Computed values

| Compound | Case | Theory | Remark | Result |
|---|---|---|---|---|
| 1.3×10²¹ cm⁻³ Cd-doped SiC (polytype 4H, P63mc, Si-site dopant fraction 2.78%) | periodic supercell, dopant charge state q = 0, h site next to 4 C, undoped r2SCAN cell parameters, site point group 3m, SOC not included | TASK on r2SCAN geometries | not checked against measurements; another form is close in energy, and other methods may prefer it; the valence band edge is ill-defined | computed mean energy of the second-lowest minority-spin impurity band in the gap (above the valence band edge) 0.59 eV; computed bottom of the second-lowest minority-spin impurity band in the gap (above the valence band edge) 0.47 eV; computed top of the second-lowest minority-spin impurity band in the gap (above the valence band edge) 1.05 eV; filling of the second-lowest minority-spin impurity band in the gap 4 %; share on Cd of the second-lowest minority-spin impurity band in the gap 19 %; share on Cd's neighbors of the second-lowest minority-spin impurity band in the gap 39 % |
| bulk GaN (P63mc) in which mercury occupies 6.25% of the gallium positions (impurity density 2.7×10²¹ cm⁻³) | without spin-orbit coupling, periodic arrangement of neutral dopant atoms, undoped bulk r2SCAN cell dimensions | TASK on r2SCAN geometries | not checked against measurements; the valence band edge is ill-defined | computed mean energy of the second-lowest minority-spin impurity band in the gap (above the valence band edge) 0.62 eV; computed bottom of the second-lowest minority-spin impurity band in the gap (above the valence band edge) 0.22 eV; computed top of the second-lowest minority-spin impurity band in the gap (above the valence band edge) 0.89 eV; filling of the second-lowest minority-spin impurity band in the gap 16 %; share on Hg of the second-lowest minority-spin impurity band in the gap 19 %; share on Hg's neighbors of the second-lowest minority-spin impurity band in the gap 63 % |